Computed values

Formula & Space group & Case & Method & Remark & Calculated energy gap [eV] \\
\hline
LuHf$_2$In$_5$ & #65 & - & GGA-PBEsol & - & 0.0 \\
SrMg$_4$Ga$_2$ & #65 & (100) slab, 6.8 Å film & HSE06 & - & 0.0 \\
K$_4$SnPbSe$_2$Te$_2$ & #6 & - & WC & - & 0.9 \\
Cs2NbSeCl5 & I4mm & (100) surface, 14.6 Å film & HSE12 & - & 3.1 \\
La2Cu2O5 & Pbam & (010) surface, 15.6 Å film & r²SCAN+D3(BJ) & - & 0.0 \\
Ac$_4$Cu$_4$O$_4$Se$_3$S & #107 & - & HSE06 & - & 2.5 \\
BaCaPt & #129 & (100) slab, 9.4 Å film & HSE06 & - & 0.0 \\
IrCo$_2$ & #187 & (11$\bar{2}$0) slab, 6.5 Å film & HISS & not the ground state & 0.0 \\
Ca$_3$Mg$_3$Ni$_4$O$_{12}$ & #65 & - & PBEsol+DMFT & - & 0.0 \\
CaNi$_4$Sb$_2$ & #136 & (100) slab, 3.8 Å film & r²SCAN & - & 0.0 \\
ordered Cd$_{0.5}$Hg$_{0.5}$S$_{0.25}$Se$_{0.75}$ & #156 & (11$\bar{2}$0) slab, 8.6 Å film & HISS & - & 2.3 \\
YAgAl4Ge2 & R-3m & (10-10) surface, 6.1 Å film & GGA-PBEsol & - & 0.0 \\